DFT results

We ran r2SCAN on Sc2IrAg (space group Fm-3m) (lattice fixed to that of Sc2IrCu) and found that its mean distance to the nearest neighbour is 2.790 Å and its mean distance from the Ag site to its 8 nearest neighbours is 2.790 Å.
When LaSc2Si3 (space group P4/mmm) (lattice fixed to that of LaSc2Al3) is calculated with r2SCAN, the mean distance to the nearest neighbour is 2.990 Å and the mean distance from the Si site to its first shell of neighbours is 3.198 Å.
We ran HSE06 on NaSr2LaSe4 (space group P2/m) (lattice fixed to that of NaSr2LaS4) and found that its mean distance to the nearest neighbour is 2.920 Å and its mean distance from the Se site to its 6 nearest neighbours is 2.976 Å.
When SrYIr4 (space group F-43m) (lattice fixed to that of CaYIr4) is calculated with r2SCAN, the mean distance to the nearest neighbour is 2.815 Å and the mean distance from the Sr site to its 16 nearest neighbours is 3.158 Å.
We ran r2SCAN on Ba2CdO3 (space group C2/c) (lattice fixed to that of Ba2ZnO3) and found that its mean distance to the nearest neighbour is 2.247 Å and its mean distance from the Cd site to its 4 nearest neighbours is 2.132 Å.
We ran r2SCAN on Sc3S2 (space group R-3m) ([0001] axis strained by +2.4%, remaining dimensions unchanged) and found that its mean distance to the nearest neighbour is 2.609 Å, its shortest distance from S to its first shell of neighbours is 2.600 Å and its longest distance from S to its first shell of neighbours is 2.623 Å.
When V3N (space group P6_322) (lattice fixed to that of Co3N) is calculated with PBEsol, the mean distance to the nearest neighbour is 1.854 Å and the mean distance from the V site to its 2 nearest neighbours is 1.854 Å.
We ran r2SCAN on hexagonal MgB2 (under +3% shear between [1-100] and [11-20]) and found that its mean distance to the nearest neighbour is 1.999 Å, its shortest distance from Mg to its first shell of neighbours is 2.475 Å and its longest distance from Mg to its first shell of neighbours is 2.519 Å.
We ran PBEsol on Nb2Ru3Co (space group R-3m) (on the lattice of Nb2Fe3Co) and found that its mean distance to the nearest neighbour is 2.483 Å and its mean distance from the Ru site to its 6 nearest neighbours is 2.355 Å.
We ran r2SCAN on HfAu (space group P4/nmm) (lattice fixed to that of TaAu) and found that its mean distance to the nearest neighbour is 2.876 Å and its mean distance from the Hf site to its 12 nearest neighbours is 2.934 Å.
When HfSn2O6 (space group P-31m) ([0001] axis strained by +2.4%, remaining dimensions unchanged) is calculated with r2SCAN, the mean distance to the nearest neighbour is 2.083 Å, the shortest distance from Sn to its first shell of neighbours is 2.077 Å and the longest distance from Sn to its first shell of neighbours is 2.077 Å.
We ran r2SCAN on LiAuH2 (space group R-3m) (+3% uniaxial strain along [0001], other dimensions held) and found that its mean distance to the nearest neighbour is 1.743 Å, its shortest distance from H to its first shell of neighbours is 1.651 Å and its longest distance from H to its first shell of neighbours is 1.651 Å.